DFT results

Q: What does HSE06 hybrid DFT give for B on Si's site next to interstitial H in α-quartz SiO2 [P3221] (charge -1, spin 1/2, about C1 symmetry, nucleus: B with 4 O at 1.46 to 1.47 Å, part of the defect, 2.69 Å from the atom with the most spin) (remark: this charge is never the stable one; in a test radical the isotropic part was over 25% off the all-electron value)?
A: The A(¹¹B) principal value (smallest in magnitude) is -1.47 MHz, the intermediate-magnitude principal value of the ¹¹B hyperfine tensor is 1.47 MHz, the ¹¹B principal hyperfine component Azz (largest in magnitude) is -2.22 MHz and the core-polarization correction to the ¹¹B Fermi-contact hyperfine coupling is 0.02 MHz.